Calculated properties

Within HSE06 on r2SCAN geometries, an In atom (with a share of the trapped electrons; neighbours O at 2.13, 2.22 and 2.32 Å; nearest metal Zn at 2.65 Å; 1.7 Å from the defect) at an O vacancy (charge 0; the missing O was bonded to 1 In and 2 Zn; nearest metals In at 1.7 Å, Zn at 1.7 Å, Zn at 2.9 Å, Ga at 3.1 Å and Ga at 3.3 Å) in low-density amorphous InGaZnO4 (5.24 g/cm³) (remark: such values missed their lab check, which had only other elements; a learned potential made the glass; the sign means little, as η is near 1) is found to have a ¹¹⁵In NQCC (C_Q) of -460 MHz and an EFG tensor asymmetry of 0.93.

Within harmonic transition-state theory on RPBE//rev-vdW-DF2, MoCl5* → MoCl4* + Cl* on Mo(110) precovered with 8.0 Cl/nm² (1.12 nm² cell) (remark: the barrier may be too high, as the path starts above the reactants' lowest state; the layer rearranges into a higher form than its reference, and a lower one may exist; the barrier may be too low, as DFT didn't follow the whole path; any barrier to entering the layer is left out) is found to have a base-10 logarithm of the reaction probability per incident gas molecule at 300 °C, if not blocked by the layer of -23.6.

A C atom (bonded to 3 H and N; one of 2 alike) of intact adsorbed SiMe3(NMe2) on p(2×2) asymmetric-dimer reconstruction of clean Si(100) (coverage 0.85 per nm²) was studied in r2SCAN ΔSCF on r2SCAN+rVV10 geometries (remark: its lab check passed, but had no case like this), where its C 1s core-electron binding energy (CEBE) from the adsorbate-free substrate's vacuum level on a scale anchored to one measured line equals 291.13 eV.

W on Ta's site at the 1/2⟨111⟩ screw dislocation in Ta [Im-3m] (Burgers vector 1/2⟨111⟩, line along ⟨111⟩, one defect per 8.5 Å of line) was studied in DFT-PBEsol, where its distance between W and its closest neighboring atom in the bulk equals 2.8 Å and its q_Löwdin(W), bulk equals 0.12 e.

the first transition state in the aqueous cleavage of the Ge-O bond of GeH2(SiH3)-OH (a cluster model of SiGe) by H2O2 (keeping its O-O bond) (3 further explicit waters, etchant at 1 mol/L, associative path; at this point: Ge-O forms and 2 H transfers) was studied in B3LYP-D4/C-PCM, where its interatomic distance r(Ge-O) for the bond to the departing group equals 1.985 Å, its imaginary frequency (absolute value) equals 210 cm⁻¹, its interatomic distance r(Ge-O) for the developing bond equals 2.154 Å and its attack angle relative to the bond to the leaving group equals 168 deg.

Within HSE06 on r2SCAN geometries, an In atom (bonded to 6 O; 2.91 Å from the defect) at interstitial H (charge +1; as a hydroxyl; nearest metals Ga at 2.4 Å, Zn at 2.5 Å, Zn at 2.6 Å, Zn at 2.8 Å and Ga at 2.9 Å) in amorphous In-Ga-Zn oxide (In:Ga:Zn = 1:1:2) (remark: such values missed their lab check, which had only other elements; a learned potential made the glass) is found to have a ¹¹⁵In NQCC (C_Q) of -223 MHz.

polar orthorhombic (Pca21) ZrO2 with N on 3.12% of the anion sites and compensating vacancies on 1.56% of the O sites (stress-free, Zr32O61N2 cell, single domain, axis 1 the long one and 3 along the polarization as counted from fluorite) was studied in DFT (LDA) (remark: not checked against measurements), where its stiffness tensor element c44 equals 81 GPa, its stiffness tensor element c55 equals 87 GPa and its stiffness tensor element c66 equals 119 GPa.

Within DFT-r2SCAN, an extra F atom in amorphous Ti42Si8N50 (in one cell, at the most stable site, with nearby atoms Ti 2.03, Ti 2.10, Ti 2.36 Å away) (remark: a most stable site has a host atom moved to another place, and a lower one may have been missed; a learned potential made the glass) is found to have a F vibrational frequency (frozen host, lowest of three modes) of 211 cm⁻¹, a partial-Hessian vibrational frequency (only the F atom displaced, middle of three modes) of 307 cm⁻¹ and a ν_max of the three F modes (host fixed) of 366 cm⁻¹.